We ran HISS on Ba2GeAl (R3m) and found that its volume is 39.2 Å³ per atom.

We ran r2SCAN+rVV10 on TeSeO₆ (R3̄) (1:1 superlattice) and found that its mean electron mass is 0.46 electron masses.

We ran GGA-PBEsol on Ba2MgP2 (Cmc21) (remark: without LO-TO splitting) and found that its top optical phonon is 290 cm⁻¹.

When NbCr₇ (I4/mmm) is calculated with GGA-PBEsol, the energy of formation is 0.07 eV per atom.

We ran r²SCAN on ordered AlAs₀.₂₅Sb₀.₇₅ (P3m1) and found that its lattice constant a is 4.272 Å, its lattice constant c is 14.09 Å, its density is 4.088 g/cm³, its mean distance to the nearest neighbour is 2.593 Å, its shortest distance from As to its first shell of neighbours is 2.478 Å and its longest distance from As to its first shell of neighbours is 2.570 Å.

When MgRh₅ (P6̄2m) (+2% (0001) biaxial strain, out-of-plane dimension fixed) is calculated with MACE-MPA-0 (machine-learned potential), the lowest optical phonon at the zone centre (negative if imaginary) is 83.89 cm⁻¹.

When SrLu₂S₂H₄ (I4/mmm) is calculated with r2SCAN0, the theoretical band gap is 2.09 eV.

When CeIr (P6₃/mmc) is calculated with r²SCAN, the energy of formation is -0.87 eV per atom.

When Nb5Pd (Cmmm) (+2% biaxial strain in the (010) plane, other dimensions held) is calculated with HSE, the theoretical band gap is 0.00 eV.

We ran LDA on 1T-VTe2 (P-3m1) (-3% biaxial strain in the (0001) plane) (remark: doubtful; without LO-TO splitting) and found that its top optical phonon is 322 cm⁻¹.

We ran PBEsol+SOC on GaAlBAs₃ (P3m1) (+3% equibiaxial strain in (0001)) (remark: doubtful: the gap is so narrow that the bands may be crossed or inverted) and found that its theoretical smallest direct gap is 0.048 eV.

We ran r²SCAN on ordered In₀.₂₅Al₀.₇₅N (P3m1) (P = 4 GPa) and found that its lattice constant a is 3.181 Å, its lattice constant c is 10.40 Å, its density is 4.590 g/cm³, its mean distance to the nearest neighbour is 1.897 Å, its shortest distance from N to its first shell of neighbours is 1.854 Å and its longest distance from N to its first shell of neighbours is 2.057 Å.

When Ti₃TaNb₂Mo₃Al₃ (Cmm2) is calculated with GAM, the energy of formation is -0.28 eV per atom.

Experimentally, unstrained MgO (rocksalt, Fm-3m) has a band gap of 7.5 eV (direct). When MgO (+4.5% shear deformation between [001] and [110]) is calculated with HSE, the theoretical smallest direct gap is 6.354 eV.

We ran DD-r2SCANH+SOC on Ti₂ZrNi₄Sb₄ (I4̄2m) (+3% shear deformation between [100] and [001]) and found that its theoretical smallest direct gap is 1.291 eV.

We ran GGA-PBEsol on Be2Cd2STe3 (P-4m2) and found that its bulk modulus is 55 GPa.